At the r²SCAN shifted to the HSE06 gap level, tetragonal Ag1 F6 Sr1 Tl1 in P42nm shows an onset of direct absorption at 1 per μm of 3.11 eV, a calculated onset above band gap of 0.32 eV, an onset of direct absorption at 10 per μm of 3.84 eV, a direct absorption at 589 nm of 0.00 per μm and an efficiency of an ideal solar cell 0.5 μm thick by direct absorption of 3.4 %.